DFT results

Crystal	Space group	Theory	Remark	Formation energy from the elements [eV per atom]
PbSb2O6	P-31m	r²SCAN	doubtful: it includes the strain energy of another functional's geometry	-1.64